Simulation summary

1. a free-standing (001) film of 6 cation layers cut from polar orthorhombic (Pca21) HfO2, polar axis c, 1×2 cell, with 2 × (OH⁻ added on the positive face and H⁺ added on the negative face), doped with 1 Nb for Hf and 1 N for O per 52 Å² cell, dopants in the outermost cation layer at the polarization's positive face: one-shot HSE06 on r2SCAN+rVV10 orbitals and geometries (remark: the same calculation in r2SCAN+rVV10 missed its lab check; includes a lasting rearrangement of the host) segregation energy from the film's middle (negative if favorable) -1.226 eV per Nb